Computed values

At the PBE+D3(BJ) level, a neutral S-on-Pt antisite defect (site 2 of 2) in Pt3S2Se4 [C2/m, No. 12] (supercell size: 27 atoms) shows a density of states N(E) averaged over approximately EF ± 0.4 eV of 0.242 states/eV per atom.

According to PBE, MgZnAl4O8 [F-43m, No. 216] (remark: doubtful: it includes the strain energy of another functional's geometry) has a mixing energy relative to MgAl2O4 and ZnAl2O4 in the Fd-3m structure of -1.749 meV/atom.

According to PBE, a neutral H interstitial defect in TiNbSiGe [Cm, No. 8] (32-atom cell, μi = μi(pure element)) has an energy of formation of 0.77 eV.

According to PBE, a neutral Mg monovacancy in Mg2SSe [R-3m, No. 166] (supercell size: 28 atoms) has an average outward displacement of the defect's nearest neighbors of 0.076 angstrom and a largest host-atom relaxation distance of 0.135 angstrom.

According to PBEsol, the (100) surface of MoGeSi [I4mm] (6.5 Å film) has a calculated energy gap of 0.00 eV.

At the PBE level, ZrSnHf2Si2O12 [C2, No. 5] (remark: doubtful: it includes the strain energy of another functional's geometry) shows a formation energy from the elements of -2.76 eV/atom.

According to PBEsol, TaWGe4 [Cmmm] has a unit-cell edge length a of 4.717 angstrom, a unit cell dimension b of 8.303 angstrom, a lattice parameter c of 4.717 angstrom, a crystal density of 11.78 g/cm3, a mean NN distance of 2.714 angstrom and a smallest interatomic separation of 2.708 angstrom.

At the HSE06 level, a (100) slab of BaSrTiO4 [I4mm, No. 107] (9.8-Å-thick slab) shows an E_vac − E_VBM of 4.67 eV.